Simulation summary

amorphous InGaZnO4 of low density (5.24 g/cm³), O atom (bonded to 1 In, 1 Ga and 1 Zn at 1.83 to 2.30 Å), defect-free, quenched sample 5 by LAK on r²SCAN geometries (remark: such values missed their lab check; a learned potential made the glass) → NQCC C_Q for ¹⁷O 4.22 MHz